Simulation summary

r2SCAN on r2SCAN+rVV10 geometries gives a surface Ge atom (bonded to 3 Ge, and to Si of the adsorbate; 0.5 Å below the adsorbate-free surface's top heavy atom) beside reacted SiCl4 (split into Cl3Si (on Ge) and Cl (on Ge)) on bare (100)-oriented germanium surface with asymmetric dimers in a primitive (2×2) pattern (adsorbed at a surface density of 0.78 × 10¹⁴ per cm²) (remark: other products may be lower) a Ge Bader charge (ground state) of -0.06 e and a q_Bader(Ge) with the core hole (hole charge included) of -0.56 e.
r²SCAN gives a defect pair of an O vacancy and H in an interstitial position (V_O–H_i) in α-quartz GeO2 (charge +1, atom: Ge with 3 O at 1.74 to 1.95 Å and 1 Ge at 2.50 Å, 1.3 Å from the defect) (remark: the vacancy's electrons may be shared out unevenly) a net Bader charge on Ge in the ground state of 1.79 e and a shift in the QTAIM atomic charge of Ge from its value in the defect-free crystal of -0.73 e.